First-principles data

DFT-HSE06 predicts that KCaF3 (potassium calcium fluoride) (Cmcm) has a theoretical band gap of 9.02 eV. As measured, KCaF3 (Pnma) has a band gap of 10.86 eV. DFT-r2SCAN gives NiSi2P3 (Cm) a formation energy of -0.30 eV/atom. r²SCAN+D4 gives BiGaBr4 (C2/m) a magnetic moment of 0.00 μB/atom. DFT-r2SCAN predicts that KIrSnH6 (R3m) has a magnetic moment of 0.00 μB/atom. DFT-r2SCAN predicts that Li2Mg2HgCd5 (P4mm) has a magnetic moment of 0.00 μB/atom. DFT-r2SCAN predicts that perovskite sodium zinc fluoride (remark: without LO-TO splitting) has a highest zone-center phonon of 509 cm-1. r²SCAN+rVV10 predicts that TlInCl2 (P21/m) has an energy above competing phases of 28 meV/atom. DFT-HSE06 gives TlAsF6 (thallium hexafluoroarsenate) (R-3) a theoretical band gap of 6.05 eV. r²SCAN+rVV10 predicts that PbS (lead sulphide) (Pnma) has a lowest optical vibration at Γ of 14 cm⁻¹, a highest vibration at Γ, with the longitudinal shift of 262 cm⁻¹ and a mean frequency of the polar vibrations of 105 cm⁻¹. DFT-r2SCAN gives Yb3Ag3Ge2As (P-62m) a magnetic moment of 0.14 μB/atom. DFT-HSE06 predicts that CuSi2P3 (Imm2) has a theoretical band gap of 0.29 eV. r²SCAN+rVV10 predicts that Sr4H4I3Br (P4mm) has a volume of 24.8 Å³/atom. DFT-r2SCAN predicts that GeAsSe (Pnna) has a density of 4.64 g/cm³, an energy above competing phases of -22 meV/atom and a cohesive energy of 3.31 eV/atom. Experiment gives it a density of 5.03 g/cm³ (X-ray density, X-ray diffraction). PBEsol with the coupling to phonons gives Pd3Cd (I4/mmm) a Sommerfeld coefficient γ of 18.28 mJ/(mol K²). DFT-r2SCAN predicts that La4Pt3 (I-43d) has a formation energy of -1.11 eV/atom. r²SCAN+rVV10 predicts that KGe2I5 (I4/mcm) has a density of 4.66 g/cm³, an energy above competing phases of 55 meV/atom and a cohesive energy of 2.64 eV/atom. r²SCAN, of the electrons alone, at long wavelengths gives LiSnBr3 (P63) a birefringence of 0.033 and a refractive index of 2.164. DFT-r2SCAN gives PtSe (P42/mmc) (remark: without LO-TO splitting) a highest zone-center phonon of 286 cm-1. r²SCAN+rVV10 predicts that La2SI (R-3m) has a density of 6.13 g/cm³, a cohesive energy of 5.10 eV/atom and a states at Fermi level of 0.81 per eV per atom. DFT-HSE06 gives AgTaO3 (P4/mbm) a theoretical least direct gap of 3.19 eV. r²SCAN+rVV10 predicts that InS (indium monosulfide) (Pbca) has a magnetic moment of 0.00 μB/atom. r²SCAN+rVV10 predicts that BeTi2N3 (P63mc) has a width of the hyperbolic range of photon energy of 0.78 eV, a chroma C* of 6, a lightness L* of 61, a redness a* of -5, a yellowness b* of 2 and a least plasma energy over polarisations of 0.39 eV. r²SCAN+D3 predicts that SiS2 (I4/mcm) has a magnetic moment of 0.00 μB/atom. DFT-r2SCAN gives S3O8 (P1) a magnetic moment of 0.00 μB/atom.